Computed values

Task: estimate the rev-vdW-DF2 result for the reaction Ru(EtCp)(dmpd)* + H* → Ru(EtCp)* + Hdmpd* on Ru(10-15) (Hdmpd: 2,4-dimethyl-1,3-pentadiene, dmpd: 2,4-dimethylpentadienyl) (remark: this method missed its lab check; the barrier may be far too high, as the path may not begin at the reactant's lowest pose; only an estimate, as no saddle converged).
Answer: activation barrier from the separately adsorbed reactants 1.69 eV